organosilicate glass (SiCOH) with one methyl group to three Si (modelled as Si30C10O55H30), reaction Si-CH3 + NH3 → Si-NH2 + CH4 of one molecule with one Si-CH3 bond, at one 1.83 Å bond picked as typical, with the attacked Si bonded to 3 O and 1 C, and the leaving C to 3 H and 1 Si at angles of 108°, 112° and 113° to the bond by r²SCAN+rVV10 (remark: this method missed its lab check on reaction energies; the glass is a bond-switching model) => energy change on reaction (starting from the free gas and the empty glass, by-product lost to the gas phase, negative if energetically favoured) -0.66 eV
amorphous Si3N4 with 4.3 NH2 and 4.3 NH per 100 Å² of surface, reaction [C2H3O2]* + Mo(cht)(CO)3 → [C2H3O2]Mo(cht)(CO)2* + CO (Mo(cht)(CO)3 = tricarbonyl(cycloheptatriene)molybdenum) at a full inhibitor layer of acetic acid (bound by AcOH + NH2* → C2H3O2* + NH3; 4.3 per nm²), less one molecule per cell,, A = 1.16 nm² per cell by rev-vdW-DF2//r²SCAN+rVV10 (remark: not checked against measurements; its edge-sharing tetrahedra may be unusually reactive; one patch of a glass that a learned potential made; the separated products may be too high; the slab has a lower form) => energy of the separated products relative to the separated reactants 1.10 eV
decomposition of the SiO adsorbate to O and Si adatoms on rhodium (211) by rev-vdW-DF2 (remark: not checked against measurements) => reaction energy relative to isolated adsorbed species, without coadsorbate interactions 0.25 eV
the reaction RuO(C2H5)F3* → RuOF3* + C2H5* on Ru(0001) by r²SCAN+rVV10//rev-vdW-DF2 (remark: this method puts whole depositions too far uphill) => reaction energy relative to isolated adsorbed species, without coadsorbate interactions -0.22 eV
amorphous Al2O3 with 7.2 OH per nm², reaction OH* + OctPO3H2 → C8H18O3P* + H2O (OctPO3H2 = octylphosphonic acid), 2.22 nm² cell by HSE06-D3(BJ)//r²SCAN+rVV10 (remark: not checked against measurements; one patch of a glass that a learned potential made; the path is probably at a poor site; the slab has a lower form) => energy of the separated products relative to the separated reactants, with surface annealing -1.58 eV
non-crystalline SiO2 with 4.1 surface OH groups per square nanometer, reaction [C2H3O2]* + Ru(chd)(CO)3 → [C2H3O2]Ru(chd)(CO)2* + CO (Ru(chd)(CO)3 = tricarbonyl(1,3-cyclohexadiene)ruthenium) at a full inhibitor layer of acetic acid (bound by AcOH + OH* → C2H3O2* + H2O; 3.4 per nm²), A = 1.45 nm² per cell by HSE06-D3(BJ)//r²SCAN+rVV10 (remark: not checked against measurements; one patch of a glass that a learned potential made; the slab has a lower form) => reaction energy before product desorption, relative to the separated reactants 0.54 eV, energy of the separated products relative to the separated reactants 0.86 eV
decomposition of the PF adsorbate to F and P adatoms on iridium (111) by optB88-vdW//rev-vdW-DF2 (remark: not checked against measurements) => reaction energy relative to isolated adsorbed species, without coadsorbate interactions 0.51 eV
clean (110) surface of tungsten, reaction SiMe3(NMe2) → SiMe3* + NMe2* (SiMe3(NMe2) = (dimethylamino)trimethylsilane), A = 1.13 nm² per cell by r²SCAN+rVV10 (remark: not checked against measurements) => reaction energy before product desorption, relative to the separated reactants -2.57 eV